We ran harmonic transition-state theory on optB88-vdW//rev-vdW-DF2 on the step H2* + O* → OH* + H* on the (10-11) facet of Ru (remark: the same calculation in rev-vdW-DF2 missed its lab check on barriers) and found that its log10 of the forward reaction rate per site in s⁻¹ at unit coverages and 200 °C is 2.4, its log10 of the forward reaction rate per site in s⁻¹ at unit coverages and 300 °C is 4.1, its log10 of the forward reaction rate per site in s⁻¹ at unit coverages and 400 °C is 5.4 and its log10 of the site-normalized backward rate constant in s⁻¹ at unit coverages, 300 °C is 3.7.
When scission of surface-bound CH3CCHCC into surface-bound CH3CCH and C2 on Mo(321) is calculated with harmonic transition-state theory on rev-vdW-DF2 (remark: this method missed its lab check on barriers; the barrier may be far too high, as the path may not begin at the reactant's lowest pose), the lg(k_fwd/s⁻¹) at 200 °C is 6.1, the lg(k_fwd/s⁻¹) at 300 °C is 7.3, the lg(k_fwd/s⁻¹) at 400 °C is 8.1 and the log10 of the site-normalized backward rate constant in s⁻¹ at unit coverages, 300 °C is 1.2.
When the reaction between adsorbed NH2 and adsorbed O giving adsorbed NH and adsorbed OH on Si-terminated C49-TiSi2(021) (indexed with a < c < b) is calculated with harmonic transition-state theory on optB88-vdW//rev-vdW-DF2 (remark: the same calculation in rev-vdW-DF2 missed its lab check on barriers), the log10 of the forward reaction rate per site in s⁻¹ at unit coverages and 200 °C is 4.8, the log10 of the forward reaction rate per site in s⁻¹ at unit coverages and 300 °C is 6.1, the log10 of the forward reaction rate per site in s⁻¹ at unit coverages and 400 °C is 7.1 and the log10 of the site-normalized backward rate constant in s⁻¹ at unit coverages, 300 °C is 10.5.
We ran harmonic transition-state theory on optB88-vdW//rev-vdW-DF2 on the reaction AlH3(N(CH3)3)* → AlH3* + N(CH3)3* on Ir(111) precovered with 11.6 F per nm² (1.03 nm² cell) (remark: the same calculation in rev-vdW-DF2 missed its lab check on clean surfaces' barriers; it may split as it lands; only an estimate, as no saddle converged; may be too fast, as any rise to the separated fragments isn't counted) and found that its lg(k_fwd/s⁻¹) at 200 °C is -16.5, its lg(k_fwd/s⁻¹) at 300 °C is -11.1 and its lg(k_fwd/s⁻¹) at 400 °C is -7.4.
We ran harmonic transition-state theory on r²SCAN+rVV10//rev-vdW-DF2 on the reaction HCN* → CN* + H* on Rh(211) (remark: the same calculation in rev-vdW-DF2 missed its lab check on barriers; the slab's lower magnetic state isn't used) and found that its lg(k_fwd/s⁻¹) at 200 °C is 11.0, its lg(k_fwd/s⁻¹) at 300 °C is 11.4, its lg(k_fwd/s⁻¹) at 400 °C is 11.8, its log10 of the site-normalized backward rate constant in s⁻¹ at unit coverages, 300 °C is 6.2 and its log10 of the reactive sticking coefficient at 300 °C is 0.0.
When the splitting of cyclo[CH(SiCl)CHCHCHCH] into cyclo[CH(Si)CHCHCHCH] and atomic chlorine on silicon-terminated tetragonal MoSi2(112) (all species adsorbed) is calculated with harmonic transition-state theory on rev-vdW-DF2 (remark: this method missed its lab check on barriers; the surface itself rearranges), the lg(k_fwd/s⁻¹) at 200 °C is 7.7, the lg(k_fwd/s⁻¹) at 300 °C is 8.8, the lg(k_fwd/s⁻¹) at 400 °C is 9.5 and the log10 of the site-normalized backward rate constant in s⁻¹ at unit coverages, 300 °C is 6.7.